Calculated properties

Q: What does r2SCAN+rVV10 give for rhombohedral Li3Y3PuSe8 (R-3m, #166)?
A: The mean atomic volume is 24.4 Å³/atom.

Q: What does r2SCAN meta-GGA give for tetragonal Fe2NiPdN (P4/mmm, #123)?
A: The σ_abs/V for a small spherical nanoparticle in water at λ = 400–700 nm is 16 μm²/μm³ and the σ_abs/V for a small spherical nanoparticle in water at λ = 700–1350 nm is 5.3 μm²/μm³.

Q: What does r2SCAN meta-GGA give for orthorhombic Sr3Mg3Al8 (Immm, #71)?
A: The σ_abs/V for a small spherical nanoparticle in water at λ = 400–700 nm is 11 μm²/μm³ and the σ_abs/V for a small spherical nanoparticle in water at λ = 700–1350 nm is 4.2 μm²/μm³.

Task: estimate the r2SCAN meta-GGA result for hexagonal Sc4AuInC2 (P-6m2, #187).
Answer: 3d-projected local density of states at the Fermi level per eV per scandium atom 0.47, 5d-projected local density of states at the Fermi level per eV per gold atom 0.033, 5s-projected local density of states at the Fermi level per eV per indium atom 0.063, 5p-projected local density of states at the Fermi level per eV per indium atom 0.36 and 2p-projected local density of states at the Fermi level per eV per carbon atom 0.060

Task: estimate the r2SCAN meta-GGA result for orthorhombic Sc2Al3 (Fdd2, #43).
Answer: Sc 3d PDOS per atom integrated over occupied states 1.9, mean energy of the filled scandium 3d states measured from the Fermi level -1.40 eV, Al 3p PDOS per atom integrated over occupied states 2.4 and mean energy of the filled aluminum 3p states measured from the Fermi level -2.84 eV

Task: estimate the r2SCAN shifted to the HSE06 gap result for trigonal PaPuVO6 (P-31c, #163).
Answer: computed onset energy in excess of the band gap Eg 0.03 eV, E_onset (direct absorption, α = 10/μm) 1.61 eV, direct absorption coefficient at 589 nm 57 per μm and ideal solar cell efficiency η (thickness L = 0.5 μm, direct absorption) 32.1 %

Task: estimate the r2SCAN meta-GGA result for tetragonal Ca2AgGa2 (P4/mbm, #127).
Answer: bare intraband plasma frequency ħω_p 3.65 eV, lowest principal unscreened plasma frequency 3.59 eV, lowest plasmon frequency 11.60 eV, quasi-static Q_LSPR (−ε1/ε2) at 633 nm 1.1, solar absorptance of an opaque sample 34 % and luminous transmittance T_lum for a 10 nm thin film 40 %

Q: What does r2SCAN meta-GGA give for Fe4AuAl5 (P4/mmm)?
A: The net spin moment is 0.00 μB per atom.

Q: What does HSE06 hybrid DFT give for monoclinic Mg2FeI6 (C2/m, #12)?
A: The size of the largest magnetic moment inside any iron atomic sphere is 3.66 μ_B.

Task: estimate the r2SCAN meta-GGA result for monoclinic Sc2FeSnSi (C2/m, #12).
Answer: Sc 3d PDOS per atom integrated over occupied states 1.9, mean energy of the filled scandium 3d states measured from the Fermi level -1.87 eV, Fe 3d PDOS per atom integrated over occupied states 6.9, mean energy of the filled iron 3d states measured from the Fermi level -2.29 eV, Sn 5s PDOS per atom integrated over occupied states 1.4 and mean energy of the filled tin 5s states measured from the Fermi level -7.92 eV

Task: estimate the r2SCAN+rVV10 shifted to the HSE06 gap result for trigonal Ga2HfBr6 (P-31m, #162).
Answer: long-wavelength index of refraction 2.18, clamped-ion dielectric permittivity ε(∞) 4.73, real part of the complex refractive index at 589 nm 2.34, long-wavelength refractive-index anisotropy 0.228, Δn(589 nm) 0.353 and Abbe number 7.6

Task: estimate the r2SCAN+rVV10 result for monoclinic K3HoAc2Se6 (C2/m, #12).
Answer: electron effective mass along b 0.49 m_0, electron effective mass at 3° from the normal to the bc plane 0.55 m_0 and electron effective mass in a direction tilted 3 degrees from the c axis 0.68 m_0

Q: What does r2SCAN meta-GGA give for Li3RhF6 (R-3)?
A: The E above hull is 18 meV atom⁻¹, the cohesive energy Ec is 4.18 eV/atom and the mass per unit volume is 3.76 g/cm3.

Q: What does r2SCAN meta-GGA give for rhombohedral Li(O2)4 (R-3m, #166)?
A: The wavelength of the dip in reflectivity is 650 nm and the reflectance at the dip minimum is 3 %.

Task: estimate the HSE06 hybrid DFT result for BaAl2Se4 (I422).
Answer: computed bandgap 4.14 eV

Q: What does r2SCAN+rVV10 give for triclinic AuS2Cl2 (P-1, #2)?
A: The average Bader charge of Au is 0.63 e, the average Bader charge of S is 0.06 e and the average Bader charge of Cl is -0.37 e.